Calculated properties

At the r²SCAN+rVV10 level, initially bare ZrN(100), after adsorbing 4.8 O per nm² (0.84 nm² cell) (remark: a rebuilt layer, which a real surface needn't reach) shows a broken backbonds per supercell of 12.